First-principles data

Task: estimate the PBE result for LaCoAl$_{4}$ (Pmma).
Answer: largest spin moment on one atom 0.000 μB

Task: estimate the PBE result for Ti2Cr3AuGa3 (P63/mcm).
Answer: largest spin moment on one atom 2.900 μB

Q: What does PBEsol give for weberite-type Na$_{2}$NiAlF$_{7}$ (+2.4% [100]/[001] shear strain)?
A: The largest spin moment on one atom is 1.648 μB, the energy relative to the unstrained cell is 0.676 meV/atom and the shear stress is 0.739 GPa.
In experiments on unstrained Na2NiAlF7 (phase not stated), the ordered moment is 1.1 μB (for Ni, 4.2 K, neutron diffraction).

Task: estimate the PBE result for KFeTe2 (C2/c).
Answer: largest spin moment on one atom 2.888 μB